DFT results

Compound	Case	Functional	Remark	Result
monoclinic Hf0.5Zr0.5O2, space group P21/c, doped with samarium (6.25% of cation sites) and containing 1.56% compensating oxygen vacancies	σ = 0, single SQS configuration, Hf15Zr15Sm2O63	r2SCAN+rVV10	not checked against measurements	energy above the polar orthorhombic phase (Pca2_1) -20.6 meV per formula unit
unpassivated silicon (100) in the p(2×2) tilted-dimer structure	C atom (bonded to 3 H and C; one of 2 alike) of intact adsorbed iPrOH, surface coverage 0.85 nm⁻²	PBEsol ΔSCF on r2SCAN+rVV10 geometries	-	BE(C 1s) relative to E_vac of the surface prior to adsorption (single-line experimental calibration) 290.45 eV
clean TiN(100)	Cl atom (in Cl4Mo; bonded to Mo, and to Ti of the surface; one of 4 alike) of the adsorbed product of the step MoCl5 → MoCl4* + Cl*, surface coverage 0.86 nm⁻²	RPBE ΔSCF on r2SCAN+rVV10 geometries	its lab check passed, but had no case like this; the product may have lower forms	Cl 2p3/2 core-level binding energy relative to EF (calibrated against one experimental peak) 198.90 eV
densified non-crystalline SiO2	one CO2 molecule, at one cell's bottleneck, in a ring of 10 Si and 10 O atoms, centred 1.97 Å from the nearest atom of the undisturbed glass, closest contact O to O 2.47 Å, at the transition state	r2SCAN+rVV10	the glass is a bond-switching model	ω_harm of the guest (highest mode, fixed host) 2460 1/cm; 2nd highest harmonic frequency from the guest-only partial Hessian 1380 1/cm; 3rd highest harmonic frequency from the guest-only partial Hessian 610 1/cm; 4th highest harmonic vibrational wavenumber of the guest in the rigid glass 590 1/cm; 5th highest harmonic vibrational wavenumber of the guest in the rigid glass 310 1/cm; 6th highest harmonic vibrational wavenumber of the guest in the rigid glass 280 1/cm
amorphous InGaZnO4 of low density (5.24 g/cm³)	O atom (of a hydroxyl; neighbours Zn at 2.20 Å (which has 4 O), In at 2.21 Å (5 O), In at 2.26 Å (5 O); H at 0.975 Å; 0.97 Å from the defect) at interstitial H (charge +1; as a hydroxyl; nearest metals Zn at 2.6 Å, In at 2.6 Å, In at 2.7 Å, Zn at 2.9 Å and Zn at 3.1 Å)	r2SCAN with half a core hole	such values missed their lab check; a learned potential made the glass	defect-induced shift of the same atom's O K-edge onset 2.34 eV; shift of the intensity-weighted mean energy of the O K-edge absorption vs. the same atom with the defect absent 1.27 eV
sinoite (Si2N2O)	B atom occupying a Si lattice site, charge -1, atom: N with 1 B at 1.61 Å and 2 Si at 1.71 Å, 1.6 Å from the defect	r2SCAN ΔSCF	such values missed their lab check	N 1s BE shift vs. pristine crystal -1.30 eV; initial-state N 1s binding-energy shift with respect to the pristine crystal -1.21 eV; final-state contribution to the N 1s core-level shift relative to the perfect crystal -0.09 eV
bare Ru(0001) slab	reaction Hf(NEtMe)4 → C12H31HfN4* + H* (by C-H scission; Hf(NEtMe)4 = tetrakis(ethylmethylamido)hafnium) at a full inhibitor layer of acetylacetone (enol) (bound by Hacac → C5H7O2* + ½ H2; 2.5 per nm²), less one molecule per cell,, 1.57 nm² surface unit cell, gas-phase pressure of 10 Pa	transition-state theory on optB88-vdW//r2SCAN+rVV10	not checked against measurements; with estimated vibrations	log10 of the rate constant from the adsorbed state in s⁻¹ at 250 °C 3.9
half-monolayer (2×1) phase of O in triply coordinated sites on Mo(110)	O atom (bonded to C) of intact adsorbed CO, surface coverage 0.89 nm⁻²	PBEsol ΔSCF on r2SCAN+rVV10 geometries	not checked against measurements	ΔEB(O 1s) relative to C-bonded O in CO gas with the surface's pre-adsorption work function added -6.16 eV
gaseous SiF2(NMe2)	name: (dimethylamido)difluorosilicon	r2SCAN-D4//ωB97X-D3(BJ)	not checked against measurements	IP_vert 8.17 eV; IE_ad 7.23 eV; EA_v 0.67 eV; AEA 1.54 eV; vertical detachment energy of the anion 2.42 eV
gaseous NbBr4	10 Pa in a N2 background of 100 Pa	unimolecular rate theory on r2SCAN-D4//PBE0-D3(BJ)	the same calculation in ωB97M-V missed its lab check on main-group rates	decadic logarithm of the maximum total rate coefficient for single-step unimolecular decomposition in s⁻¹ at 100 °C -32.0; decadic logarithm of the maximum total rate coefficient for single-step unimolecular decomposition in s⁻¹ at 200 °C -21.9; decadic logarithm of the maximum total rate coefficient for single-step unimolecular decomposition in s⁻¹ at 300 °C -15.5; decadic logarithm of the maximum total rate coefficient for single-step unimolecular decomposition in s⁻¹ at 400 °C -11.2
wurtzite-structure GaN containing 25 at.% magnesium and 25 at.% titanium relative to total cations	zero pressure, single Ga24Mg12Ti12N48 SQS realization, lowest switching path found with all atoms free to move independently, 48 f.u.	r2SCAN+rVV10	not checked against measurements	barrier height for polarization switching 84.4 meV per formula unit
bare (-111) surface of monoclinic ZrO2	reaction Zr(CF3COO)* + CF3COOH(g) → Zr(CF3COO)2* + H* (on O) at a top Zr atom (originally bonded to 6 O), 1.33 nm² supercell	RPBE//r2SCAN+rVV10	not checked against measurements; a state may be metastable	ΔE_rxn for the ligand-uptake step -0.53 eV
gas-phase reaction CHF3 → CF3 + H	-	a collision-limit estimate on ωB97M-V//PBE0-D3(BJ)	not checked against measurements	log10 of the upper-bound first-order rate constant (s⁻¹) in the high-pressure limit at 200 °C -32.3; log10 of the upper-bound first-order rate constant (s⁻¹) in the high-pressure limit at 300 °C -23.7; log10 of the upper-bound first-order rate constant (s⁻¹) in the high-pressure limit at 400 °C -17.6
reaction Hf(N(CH3)2)4* → Hf(CH3NCH2)(N(CH3)2)3* + H* on Hf/N-terminated HfN(100)	-	rev-vdW-DF2	the program warned about an electronic state; the barrier may be too low, as DFT didn't follow the whole path	breaking C-H bond distance at the TS 1.45 Å; absolute value of the transition-state imaginary frequency, frozen slab 1103 1/cm; net Bader charge of the adsorbate at the transition state -1.06 e; ΔE_ZPE‡ for the forward reaction -0.15 eV
clean RuAl(110)	Cl atom (bonded to Nb, and to Ru of the surface; one of 4 alike) of intact adsorbed NbCl5, surface coverage 1.00 nm⁻²	PBEsol ΔSCF on r2SCAN+rVV10 geometries	its lab check passed, but had no case like this; at best metastable, as a reacted form is lower	Cl 2p3/2 core-level binding energy relative to EF (calibrated against one experimental peak) 198.66 eV
a-HfO2 (6.7 OH/nm²)	reaction AsH3 → AsH2* + H*, surface cell area 1.19 nm²	rev-vdW-DF2//r2SCAN+rVV10	not checked against measurements; one patch of a glass that a learned potential made	energy of the adsorbed products relative to the separated reactants 1.43 eV
CHNH* → CNH* + H* on the Si-terminated tetragonal MoSi2(112) surface	-	harmonic transition-state theory on r2SCAN+rVV10//rev-vdW-DF2	the same calculation in rev-vdW-DF2 missed its lab check on barriers	log10 kf(200 °C) in s⁻¹ 1.6; log10 kf(300 °C) in s⁻¹ 3.6; log10 kf(400 °C) in s⁻¹ 5.1; log10 of the reverse rate constant in s⁻¹ at 300 °C, per site at unit coverages 2.0
methylated silica glass (SiCOH) with three Si atoms for every two methyl groups (simulation cell Si27C18O45H54)	reaction Si-O + HCl → Si-Cl + H-O of one molecule with one Si-O bond, attack on Si bonded to 3 O and 1 C, cleaving one typical 1.62 Å bond to O that bridges 2 Si at 150°	r2SCAN on r2SCAN+rVV10 geometries	not checked against measurements; the glass is a bond-switching model	initial-state energy (molecule next to the bond) referenced to the free gas and the bare glass -0.17 eV
gas-phase reaction e + PdI → I⁺ + Pd + 2e	-	B2GP-PLYP-D3(BJ)//ωB97X-D3(BJ)	not checked against measurements; includes a large, rough spin-orbit shift	thermochemical threshold at 0 K 12.25 eV
SiHMe3 adsorbed on bare AlN(10-10)	coverage 1.08 per nm², reacted: split into SiC2H7 (on Al and N) and CH3 (on Al), 1 Si-C bond opened	rev-vdW-DF2//r2SCAN+rVV10	not checked against measurements; other products may be lower	reactive chemisorption energy, gas-phase reference (negative = exothermic) -2.57 eV
dissociative ionization of gaseous OsI by electron impact to form Os⁺ + I + 2 e⁻	-	CCSD(T)//ωB97X-D3(BJ)	not checked against measurements	thermochemical threshold at 0 K 10.55 eV
a-Al2O3 with 7.2 F/nm²	reaction F* + HfCl4 → Cl* + HfFCl3, 1.11 nm² surface unit cell, gas-phase pressure of 10 Pa	transition-state theory on rev-vdW-DF2//r2SCAN+rVV10	not checked against measurements; one patch of a glass that a learned potential made; other bonds change too; the slab has a lower form; with estimated vibrations	Arrhenius activation energy for product desorption into the gas phase at 250 °C 1.21 eV; log10(k_des/s⁻¹) of the gaseous product at 250 °C 6.7
otherwise H-terminated Si(001)-(2×1)	reaction PH2* + H* → PH* + H2(g) (elimination from an adsorbed fragment; the group's H leaves with the other site's H) at the two atoms of one dimer (Ge-PH2 and Ge-H), 2.36 nm² supercell	r2SCAN+rVV10	not checked against measurements; a spin crossing wasn't calculated	energy barrier 2.12 eV; Ea,overall incl. desorption (largest energy increase from any state to a later one) 2.12 eV
the aqueous cleavage of the Ge-Si bond of Ge(SiH3)(OH)2-SiH3 (a cluster model of SiGe) by HF with HCl	3 further explicit waters, etchant at 1 mol/L, its parts already together, associative path	ωB97M-V/C-PCM//B3LYP-D4	this method missed its lab check	complexation free energy at 25 °C (reactant complex minus separated reactants) 7.7 kJ/mol; free energy of TS1 (Ge–F formation with H transfer) relative to the isolated reactants at 25 °C 10.1 kJ/mol; Gibbs free energy of the intermediate (adduct) relative to the separated reactants at 25 °C -8.3 kJ/mol; free energy of the second transition state (Ge–Si bond breaking and hydrogen transfer) with respect to the isolated reactants at 25 °C 147.4 kJ/mol; product-complex free energy at 25 °C, referenced to the free reactants -31.0 kJ/mol
Ba-alloyed RP Sr3Ti2O7 (2 Sr → Ba per 2 f.u.)	lowest arrangement found, stress-free, space group I4/mmm, the ideal Ruddlesden-Popper cell's axes a ≤ b, single domain at 0 K and fixed strain	r2SCAN+rVV10 with PBEsol's Born charges and ε∞	this method missed its lab check; functionals disagree over twofold along one direction	smallest principal component of the static permittivity tensor 31.2; intermediate principal value of the static permittivity tensor 310; static relative permittivity εr (maximum principal value) 323
the gas-phase dissociation BCl2(OH2) → BCl(OH2) + Cl	-	CCSD(T)//ωB97X-D3(BJ)	not checked against measurements; a ligand is only loosely held, with no true bond	bond dissociation energy at 0 K 3.50 eV
bare Cu(111) slab	reaction CoCp2 → C10H9Co* + H* (by C-H scission; CoCp2 = bis(cyclopentadienyl)cobalt) at a full inhibitor layer of butanethiol (bound by BuSH → C4H9S* + ½ H2; 6.1 per nm²), 1.48 nm² surface unit cell, gas-phase pressure of 10 Pa	transition-state theory on r2SCAN+rVV10	not checked against measurements; a structure isn't fully relaxed; a surface atom is drawn up, over an unknown barrier; from a constrained structure, not a true saddle; includes a rearrangement of the surface; the final products' energy is unknown; the inhibitors move aside, over an unknown barrier; with estimated vibrations	log10 of net reaction events per site per second at 150 °C, disregarding competing reactions -49.8; log10 of net reaction events per site per second at 250 °C, disregarding competing reactions -40.5; log10 of net reaction events per site per second at 350 °C, disregarding competing reactions -34.2
transition state of the gas-phase ligand exchange SnCl4 + SiH3N(CH3)2 → Sn(N(CH3)2)Cl3 + SiH3Cl	along the singlet reaction coordinate	ωB97X-D3(BJ)	-	Si-Cl distance (forming bond) 2.30 Å; Si–Cl Mayer bond order (forming bond) 0.69
CO2 on clean Cu2O(111)	molecular adsorbate, areal density 0.81 nm⁻²	rev-vdW-DF2//r2SCAN+rVV10	distant slab atoms move, so it may depend on the cell's size; the surface is metastable, as it has a lower form	adsorbate binding energy Eb (more negative = stronger binding) -0.25 eV
Ti(CH3)2* dissociation to Ti(CH3)* and CH3* on the silicon-terminated (021) surface of C49-phase TiSi2 (a < c < b setting)	-	rev-vdW-DF2	this method missed its lab check; a bond is so stretched that an adsorbate may be little more than its pieces; the path may not begin at the reactant's pose; DFT didn't follow the whole path	energy barrier for the surface reaction from the adsorbed initial state 0.17 eV
Ga dangling bond (backed by three N) with added OH near the interface of SiO2 on the polar faces of GaN	Ga-face GaN(0001)/SiO2, interface no. 1, 0.7 Å on the GaN side	HISS	one site in one model; a metastable level in HSE06; a lower structure may be missing; the defect moves or rebonds away from this site; the same calculation in HSE06 missed its lab check	(+2/+1) charge transition level above the VBM of GaN 3.05 eV
gas-phase dissociative ionization e⁻ + InMe(NMe2)2 → InMe(NMe2) + NMe2⁺ + 2 e⁻	-	B2GP-PLYP-D3(BJ)//ωB97X-D3(BJ)	not checked against measurements; a ground state's spin is unsure; the ion is taken intact, though it has a lower isomer	thermochemical threshold at 0 K 11.30 eV